DFT results

single O vacancy near where Al2O3 meets the As-terminated (001) face of In0.5Ga0.5As, 2.8 Å inside the amorphous Al2O3 layer from interface 1, the top As-terminated (001) In0.5Ga0.5As face / HSE (remark: one site in one model; shallow levels aren't counted) / equilibrium defect charge state across the full band gap of In0.5Ga0.5As 0.00 e